| Formula | Symmetry | Functional | Shear modulus μ [GPa] | Modulus of elasticity [GPa] |
|---|---|---|---|---|
| W2Ta5CsSi14N28 | Pm | r2SCAN | 44 | 111 |
| Sb16Te3 | R-3m | r2SCAN+D4 | 24 | 60 |
| Zn3PtNiSi | F-43m | r2SCAN | 49 | 133 |
| TiSrTeO6 | P312 | r2SCAN | 47 | 123 |
| Li4NiFeSc4O10 | C2/c | r2SCAN+U | 91 | 225 |
| layered Li2MnO3 | C2/m | r2SCAN+U | 91 | 221 |
| PrFeGe2 | P-1 | r2SCAN | 41 | 107 |
| SrO2 | I4/mmm | r2SCAN | 49 | 124 |
| YScN2 | R-3m | r2SCAN+rVV10 | 143 | 343 |
| Mg4TeSe3 | I-42m | r2SCAN+rVV10 | 16 | 43 |
| Mo3Hf13N16 | R3m | r2SCAN | 162 | 407 |
| CoPd | P4/nmm | r2SCAN | 79 | 208 |
| Au2Li | Cmcm | r2SCAN | 33 | 89 |
| V2Mg3O8 | P4_332 | r2SCAN+U | 67 | 169 |
| Pd5Co3Fe2 | P4/mmm | r2SCAN | 75 | 199 |
| Al2CuCa2Si3 | P3m1 | r2SCAN | 37 | 92 |
| CoSO4 | Cmcm | r2SCAN+U | 44 | 111 |
| Mg7Be16N15 | C2/m | r2SCAN | 165 | 385 |
| ScSi | Pnma | r2SCAN | 80 | 192 |
| Cd26CuSe26Br | F-43m | r2SCAN | 15 | 41 |
| Zr2O | P-3m1 | r2SCAN | 96 | 242 |
| Sc16CsTe20 | P-6m2 | PBEsol | 11 | 28 |
| CdInAlGeP4 | I-4 | r2SCAN | 41 | 105 |
| Zr7U2C5N4 | Immm | r2SCAN | 147 | 364 |
| ScBiBa2O6 | Fm-3m | PBEsol | 85 | 212 |
| HfTeCl3 | P2/c | r2SCAN | 4 | 10 |
| FeCu2Al2 | I4/mmm | r2SCAN | 87 | 214 |
| AlNaGe | P4/nmm | r2SCAN+rVV10 | 27 | 68 |
| InGa2AlAs4 | I-42m | r2SCAN+rVV10 | 41 | 103 |
| Ta2PbN2Cl6 | C2/m | r2SCAN+rVV10 | 21 | 51 |
| Ba2CaTeO6 | Fm-3m | r2SCAN | 72 | 179 |
| Ag4PbMg13In2Te20 | I-4 | r2SCAN+rVV10 | 12 | 34 |